- AuPdSr (#12): DFT (r2SCAN) volume per atom 23.4 Å³ per atom
- Ga₂AgRh₄Mn (#123): DFT (r2SCAN) volume per atom 14.1 Å³ per atom
- Pt₃PdRh₄ (#12): DFT (r2SCAN) volume per atom 14.4 Å³ per atom
- Li2NpPuF8 (I-4): r²SCAN+U volume per atom 13.3 Å³ per atom
- Ga₄LaSr (#191): DFT (r2SCAN) volume per atom 24.8 Å³ per atom
- CoZnI₄ (#88): r²SCAN+U+rVV10 volume per atom 35.7 Å³ per atom
- AlVZr (#74): DFT (r2SCAN) volume per atom 17.9 Å³ per atom
- PbP2O7 (P21): DFT (r2SCAN) volume per atom 14.2 Å³ per atom
- ordered GeI₁.₅Br₀.₅ (#12): r²SCAN+rVV10 volume per atom 34.4 Å³ per atom
- Ag2Mo3O10 (C2/m): DFT (r2SCAN) volume per atom 15.4 Å³ per atom
- Ir₄SrSi₂ (#136): DFT (r2SCAN) volume per atom 16.2 Å³ per atom
- CaBiSc2O6 (R3): DFT (r2SCAN) volume per atom 13.1 Å³ per atom
- Ti₅CSb₃ (#193): DFT (r2SCAN) volume per atom 16.8 Å³ per atom
- Zn₃RhCa₂ (#194): DFT (r2SCAN) volume per atom 18.7 Å³ per atom
- Bi₂Pd₅Ca (#71): DFT (r2SCAN) volume per atom 20.1 Å³ per atom
- Zr₂MgRb₂Te₆ (#12): r²SCAN+rVV10 volume per atom 35.8 Å³ per atom